Calculated properties

## titanium disulfide (space group I4_1/amd, no. 141)
r²SCAN+D3(BJ)+SOC results
computed energy of the lowest unoccupied state relative to the highest occupied state: 0.000 eV